DFT results

formula; symmetry; functional; E_form [eV atom⁻¹]
In2Ga2PSbAsN; Pm; HSE06 hybrid DFT; -0.10